Calculated properties

HSE06+SOC gives conduction electrons in Ba5Ta2O9(O2) [#15] a max. power factor/τ (T = 300 K) of 6.6 ×10¹⁰ W/(m K² s), a max. power factor/τ (T = 600 K) of 13 ×10¹⁰ W/(m K² s) and a max. power factor/τ (T = 900 K) of 19 ×10¹⁰ W/(m K² s).

DFT (r2SCAN) predicts that Co2RhPt9 [#123] has a mean Bader basin volume V_Bader of Co of 9.7 Å³, a mean Bader basin volume V_Bader of Rh of 13.4 Å³ and a mean Bader basin volume V_Bader of Pt of 15.9 Å³.

hybrid DFT (HSE06) gives a Sr interstitial (Sr_i) in SrMgSi [#62] (remark: further charges may be stable) a transition level ε(+/2+) measured from the VBM of 0.32 eV, a transition level ε(+/2+) measured down from the CBM of 0.03 eV, a transition level ε(0/+) measured from the VBM of 0.35 eV and a transition level ε(0/+) measured down from the CBM of 0.00 eV.

DFT (r2SCAN) predicts that Ca8AuSn2 [#12] has an electric field gradient (EFG) V_zz at gold nuclei of -5.29 ×10²¹ V/m², an EFG asymmetry (Au) of 0.19, a modulus of the gold nuclear quadrupole coupling e²Qq/h of 70.0 MHz and a max. NQR freq. (Au) of 35.2 MHz.

DFT (r2SCAN) gives the 197Au Mössbauer spectrum of BaAu2Zn5 [#71] a ΔE_Q(Au) of -1.09 mm/s, an electric field gradient (EFG) V_zz at gold nuclei of -10.2 ×10²¹ V/m² and an EFG asymmetry (Au) of 0.16.

r2SCAN with HSE06 band edges predicts that a Sb atom occupying a Sn lattice site (Sb_Sn) in rutile tin dioxide (in the growth environment that most promotes this defect) (remark: further charges may be stable) has a defect formation energy with E_F halfway between the VBM and CBM of -1.37 eV.

GW (G0W0 from r2SCAN) predicts that emplectite BiCuS2 has a calculated minimum vertical gap between the valence and conduction bands of 1.33 eV, a quasi-particle pole strength at the valence band top of 0.70, a Z factor at the conduction band edge of 0.76, a calculated band gap in the presence of spin-orbit coupling of 0.99 eV and a calculated min. direct gap (incl. SOC) of 1.12 eV. When it is measured, the band gap is 1.65 eV (approximate value) and the band gap is 1.65 eV.

r2SCAN with HSE06 band edges gives Cl on O's site in YScO3 [Pnma] (site 4c at 0.44 0.25 0.63, in the growth that favours it most) (remark: further charges may be stable) a defect formation energy with E_F halfway between the VBM and CBM of 0.70 eV.

r2SCAN+SOC gives Cr2NiRh6 [#12] an orbital moment of Cr with magnetisation in the [−0.87 0 1] direction of 0.008 μ_B, an orbital moment of Ni with magnetisation in the [−0.87 0 1] direction of 0.067 μ_B, a μ_orb of Cr (spins ∥ [101]) of 0.014 μ_B and a μ_orb of Ni (spins ∥ [101]) of 0.059 μ_B.

r2SCAN with HSE06 band edges gives a S atom occupying a N lattice site (S_N) in Sr5Ge2N6 [#15] (Wyck. 8f, x/a = 0.22, y/b = 0.07, z/c = 0.44) a transition level ε(-/+) measured down from the CBM of 0.43 eV.

r2SCAN0 predicts that hexagonal pentatitanium trisilicide has an E_f of -0.82 eV per atom. In the lab, it shows a formation enthalpy of -579 kJ/mol (hexagonal).

r2SCAN+rVV10 gives Fm-3m TiC(100) on P-62m TaN(11-20) an ideal work of separation of 1.07 J/m² and a work function difference (TiC minus TaN) of -0.43 eV.